Simulation summary

formula; case; functional; remark; ¹⁷O quadrupolar coupling constant C_Q [MHz]
amorphous InGaZnO4 of low density (5.53 g/cm³); "O atom (bonded to 2 In, 1 Ga and 1 Zn; 2.38 Å from the defect) at an O vacancy (charge +2; the missing O was bonded to 2 In and 1 Ga; nearest metals In at 2.1 Å, In at 2.5 Å, Ga at 2.6 Å, Ga at 3.2 Å and Zn at 3.6 Å)"; LAK on r2SCAN geometries; "such values missed their lab check; a learned potential made the glass; includes a lasting rearrangement of the glass"; -0.76